DFT results

compound; space group; method; result
RaSnO₃; Pm3̄m; DFT (PBEsol); "arithmetic mean of the Voigt and Reuss shear moduli 94.28 GPa; Young's modulus (Voigt–Reuss–Hill average) 232.7 GPa; C11 263.5 GPa; C12 86.75 GPa; C44 98.46 GPa"
cubic perovskite CsVF₃; -; HISS; "arithmetic mean of the Voigt and Reuss shear moduli 41.61 GPa; Young's modulus (Voigt–Reuss–Hill average) 104.9 GPa; highest spin magnetic moment among all atomic sites 2.503 μB; Poisson's ratio (Hill) 0.261; longitudinal wave velocity of the polycrystalline aggregate 5.013 km s⁻¹; transverse wave speed c_T in a polycrystalline solid 2.852 km s⁻¹"